Computed values

Calculations on Ni3Si (No. 221) with HSE06 yield a bulk modulus K of 235 GPa.

With PET-MAD-S 1.6 (machine-learned potential), we obtain for Zn2Cd2SrBaN4 (No. 38) a bulk modulus K of 74 GPa.